Computed values

According to binary-encounter-Bethe (BEB) theory on Hartree-Fock orbitals with an ωB97M-V threshold, gaseous Rh(SiH3)(CO)4 (name: tetracarbonyl(silyl)rhodium) (remark: not checked against measurements; Hartree-Fock's electronic state may differ from DFT's) has an electron-impact TICS at 10 eV of 0.260 Å², an electron-impact TICS at 12 eV of 0.896 Å², an electron-impact TICS at 15 eV of 2.33 Å², an electron-impact TICS at 20 eV of 5.19 Å², an electron-impact TICS at 30 eV of 11.2 Å² and an electron-impact TICS at 50 eV of 16.7 Å².
According to binary-encounter-Bethe (BEB) theory on Hartree-Fock orbitals with an ωB97M-V threshold, gaseous FeF(CO)3 (name: tricarbonylfluoroiron) (remark: not checked against measurements; Hartree-Fock's electronic state may differ from DFT's; a ground state's spin is unsure) has an electron-impact TICS at 10 eV of 0.168 Å², an electron-impact TICS at 12 eV of 0.385 Å², an electron-impact TICS at 15 eV of 0.693 Å², an electron-impact TICS at 20 eV of 1.87 Å², an electron-impact TICS at 30 eV of 5.19 Å² and an electron-impact TICS at 50 eV of 8.82 Å².
According to binary-encounter-Bethe (BEB) theory on Hartree-Fock orbitals with an ωB97M-V threshold, gaseous ReOBr (name: bromooxorhenium) (remark: not checked against measurements; Hartree-Fock's electronic state may differ from DFT's) has an electron-impact TICS at 10 eV of 0.0734 Å², an electron-impact TICS at 12 eV of 0.438 Å², an electron-impact TICS at 15 eV of 1.65 Å², an electron-impact TICS at 20 eV of 3.98 Å², an electron-impact TICS at 30 eV of 6.96 Å² and an electron-impact TICS at 50 eV of 9.25 Å².
At the binary-encounter-Bethe (BEB) theory on Hartree-Fock orbitals with an ωB97M-V threshold level, gaseous TeF2 (name: tellurium difluoride) (remark: not checked against measurements) shows an electron-impact TICS at 10 eV of 0.132 Å², an electron-impact TICS at 12 eV of 0.539 Å², an electron-impact TICS at 15 eV of 1.06 Å², an electron-impact TICS at 20 eV of 2.00 Å², an electron-impact TICS at 30 eV of 3.79 Å² and an electron-impact TICS at 50 eV of 5.39 Å².
At the binary-encounter-Bethe (BEB) theory on Hartree-Fock orbitals with an ωB97M-V threshold level, gaseous CHI3 (name: triiodomethane) (remark: not checked against measurements) shows an electron-impact TICS at 10 eV of 0.190 Å², an electron-impact TICS at 12 eV of 2.00 Å², an electron-impact TICS at 15 eV of 5.19 Å², an electron-impact TICS at 20 eV of 9.63 Å², an electron-impact TICS at 30 eV of 14.6 Å² and an electron-impact TICS at 50 eV of 17.4 Å².
According to binary-encounter-Bethe (BEB) theory on Hartree-Fock orbitals with an ωB97M-V threshold, gaseous IrCl(CO)3 (name: tricarbonylchloroiridium) (remark: not checked against measurements; Hartree-Fock's electronic state may differ from DFT's) has an electron-impact TICS at 10 eV of 0.134 Å², an electron-impact TICS at 12 eV of 0.683 Å², an electron-impact TICS at 15 eV of 2.24 Å², an electron-impact TICS at 20 eV of 4.90 Å², an electron-impact TICS at 30 eV of 9.79 Å² and an electron-impact TICS at 50 eV of 14.3 Å².
At the binary-encounter-Bethe (BEB) theory on Hartree-Fock orbitals with an ωB97M-V threshold level, gaseous CF2Cl (name: chlorodifluoromethyl radical) (remark: not checked against measurements) shows an electron-impact TICS at 10 eV of 0.00489 Å², an electron-impact TICS at 12 eV of 0.110 Å², an electron-impact TICS at 15 eV of 0.397 Å², an electron-impact TICS at 20 eV of 1.30 Å², an electron-impact TICS at 30 eV of 3.18 Å² and an electron-impact TICS at 50 eV of 5.21 Å².
At the binary-encounter-Bethe (BEB) theory on Hartree-Fock orbitals with an ωB97M-V threshold level, gaseous InMe3(NHMe2) (name: (dimethylamine)trimethylindium) (remark: not checked against measurements) shows an electron-impact TICS at 10 eV of 0.643 Å², an electron-impact TICS at 12 eV of 1.51 Å², an electron-impact TICS at 15 eV of 3.33 Å², an electron-impact TICS at 20 eV of 7.95 Å², an electron-impact TICS at 30 eV of 14.6 Å² and an electron-impact TICS at 50 eV of 20.4 Å².
According to binary-encounter-Bethe (BEB) theory on Hartree-Fock orbitals with an ωB97M-V threshold, gaseous InMe2(OSiMe3) (name: dimethyl(trimethylsiloxo)indium) (remark: not checked against measurements) has an electron-impact TICS at 10 eV of 0.107 Å², an electron-impact TICS at 12 eV of 0.666 Å², an electron-impact TICS at 15 eV of 2.40 Å², an electron-impact TICS at 20 eV of 7.73 Å², an electron-impact TICS at 30 eV of 15.1 Å² and an electron-impact TICS at 50 eV of 21.5 Å².
At the binary-encounter-Bethe (BEB) theory on Hartree-Fock orbitals with an ωB97M-V threshold level, gaseous 1,3-C4F6 (name: hexafluoro-1,3-butadiene) (remark: not checked against measurements; its ionization threshold is unsure) shows an electron-impact TICS at 10 eV of 0.00926 Å², an electron-impact TICS at 12 eV of 0.212 Å², an electron-impact TICS at 15 eV of 0.671 Å², an electron-impact TICS at 20 eV of 1.47 Å², an electron-impact TICS at 30 eV of 4.49 Å² and an electron-impact TICS at 50 eV of 8.43 Å².
According to binary-encounter-Bethe (BEB) theory on Hartree-Fock orbitals with an ωB97M-V threshold, gaseous SbH2(NCO) (name: dihydrido(isocyanato)antimony) (remark: not checked against measurements) has an electron-impact TICS at 10 eV of 0.0323 Å², an electron-impact TICS at 12 eV of 0.418 Å², an electron-impact TICS at 15 eV of 1.37 Å², an electron-impact TICS at 20 eV of 3.20 Å², an electron-impact TICS at 30 eV of 6.04 Å² and an electron-impact TICS at 50 eV of 8.33 Å².
According to binary-encounter-Bethe (BEB) theory on Hartree-Fock orbitals with an ωB97M-V threshold, gaseous InEt2Cl (name: chlorodiethylindium) (remark: not checked against measurements) has an electron-impact TICS at 10 eV of 0.136 Å², an electron-impact TICS at 12 eV of 0.700 Å², an electron-impact TICS at 15 eV of 2.60 Å², an electron-impact TICS at 20 eV of 6.77 Å², an electron-impact TICS at 30 eV of 12.5 Å² and an electron-impact TICS at 50 eV of 17.4 Å².
According to binary-encounter-Bethe (BEB) theory on Hartree-Fock orbitals with an ωB97M-V threshold, gaseous SnHBr2 (name: dibromohydridotin) (remark: not checked against measurements) has an electron-impact TICS at 10 eV of 0.152 Å², an electron-impact TICS at 12 eV of 0.648 Å², an electron-impact TICS at 15 eV of 2.81 Å², an electron-impact TICS at 20 eV of 6.10 Å², an electron-impact TICS at 30 eV of 9.84 Å² and an electron-impact TICS at 50 eV of 12.1 Å².
At the binary-encounter-Bethe (BEB) theory on Hartree-Fock orbitals with an ωB97M-V threshold level, gaseous In(NHMe)3 (name: tris(methylamido)indium) (remark: not checked against measurements) shows an electron-impact TICS at 10 eV of 0.683 Å², an electron-impact TICS at 12 eV of 1.62 Å², an electron-impact TICS at 15 eV of 3.39 Å², an electron-impact TICS at 20 eV of 7.43 Å², an electron-impact TICS at 30 eV of 13.4 Å² and an electron-impact TICS at 50 eV of 18.7 Å².
According to binary-encounter-Bethe (BEB) theory on Hartree-Fock orbitals with an ωB97M-V threshold, gaseous IrH2Cl (name: chlorodihydridoiridium) (remark: not checked against measurements; Hartree-Fock's electronic state may differ from DFT's) has an electron-impact TICS at 10 eV of 0.211 Å², an electron-impact TICS at 12 eV of 0.768 Å², an electron-impact TICS at 15 eV of 2.00 Å², an electron-impact TICS at 20 eV of 4.57 Å², an electron-impact TICS at 30 eV of 7.72 Å² and an electron-impact TICS at 50 eV of 10.1 Å².
At the binary-encounter-Bethe (BEB) theory on Hartree-Fock orbitals with an ωB97M-V threshold level, gaseous As(SiH3) (name: (silyl)arsenic) (remark: not checked against measurements) shows an electron-impact TICS at 10 eV of 0.256 Å², an electron-impact TICS at 12 eV of 1.11 Å², an electron-impact TICS at 15 eV of 2.55 Å², an electron-impact TICS at 20 eV of 4.78 Å², an electron-impact TICS at 30 eV of 7.47 Å² and an electron-impact TICS at 50 eV of 8.87 Å².